Computed values

Compound & Case & Functional & Remark & Ground-state Bader charge of Ru [e] & Bader charge on Ru in the core-hole state, including the charge of the hole [e] \\
\hline
Ru(0001) (clean surface) & surface Ru atom (bonded to 9 Ru, and to I and Hf of the adsorbate; 0.1 Å above the adsorbate-free surface's top heavy atom; one of 2 alike) beside intact adsorbed HfI4, coverage 0.99 × 10¹⁴ cm⁻² & r2SCAN on r2SCAN+rVV10 geometries & partly dissociated, with a bond stretched by over 18% & -0.16 & -0.41 \\